Within DD-RSH-CAM, Ca2SSe in P-4m2 is found to have a calculated band gap of 4.92 eV.
In the lab, unstrained CaO (rocksalt, Fm-3m) shows a band gap of 6.9 eV. Within LDA, CaO (-0.8% biaxial strain in the (111) plane) is found to have a calculated band gap of 3.43 eV.
Within HSE06, Rb2CdF4 in I4/mmm (-0.8% biaxial strain in the (001) plane) is found to have a calculated band gap of 5.84 eV.
Within PBEsol0+SOC, AgPb2Br5 in C2/c, #15 (at 0.5 GPa) is found to have a calculated band gap of 3.02 eV.
B2Sc3N5 in R3m, #160 was studied in HSE06, where its calculated band gap equals 3.30 eV.
wolframite-type InVO4 in P2/c (-3% biaxial strain in the (001) plane) was studied in HSE06, where its calculated band gap equals 3.00 eV.
Measurements on unstrained BeSe (F-43m) find a band gap of 4.2 eV. Within DD-RSH-CAM, B3 BeSe (+1.5% shear strain between [001] and [110]) is found to have a calculated band gap of 3.87 eV.
AgIn3Sb2Te2 in P-4m2 (+3% biaxial strain in the (001) plane, other dimensions held) was studied in r2SCAN, where its calculated band gap equals 0.00 eV.
When unstrained ZnSnAs2 (I-42d) is measured, the band gap is 0.67 eV. Within HSE12s, chalcopyrite ZnSnAs2 (+1% biaxial strain in the (001) plane) is found to have a calculated band gap of 0.73 eV.
Within PBEsol, MgCdO2 in R3m is found to have a calculated band gap of 0.71 eV.
Within DD-r2SCANH, MgTiIrGa in F-43m, #216 (+2% uniaxial strain along [111]) is found to have a calculated band gap of 1.38 eV.
Mg3Zn2Se2Te3 in R3m, #160 (+1% biaxial strain in the (10-10) plane) was studied in HSE06, where its calculated band gap equals 1.79 eV.